Task: estimate the r2SCAN meta-GGA result for Fe<sub>3</sub>Co<sub>4</sub>Ge<sub>2</sub> (P-3m1).
Answer: interband contribution to ε<sub>2</sub> at 3 eV 15 and interband contribution to ε<sub>2</sub> at 5 eV 7.4

Q: What does r2SCAN meta-GGA give for Zr<sub>2</sub>Cu<sub>2</sub>Si<sub>2</sub>AsP (P4mm)?
A: The interband contribution to ε<sub>2</sub> at 0.5 eV is 31, the interband contribution to ε<sub>2</sub> at 0.75 eV is 31, the interband contribution to ε<sub>2</sub> at 1 eV is 24, the interband contribution to ε<sub>2</sub> at 1.25 eV is 20, the interband contribution to ε<sub>2</sub> at 1.5 eV is 20 and the interband contribution to ε<sub>2</sub> at 2 eV is 19.